Computed values

LaGaSe2 in P21 | PBE0 | volume: 25 Å³/atom
Sc3Pd2Ga3Si in P-62m | TM | volume: 17 Å³/atom
CsAuC2 in P4/mmm | PET-OMat-S (machine-learned potential) | volume: 32 Å³/atom
LiNbO3-type ZnTiO3, +1.5% (0001) biaxial strain | rigid-ion Morse (force field) | volume: 10 Å³/atom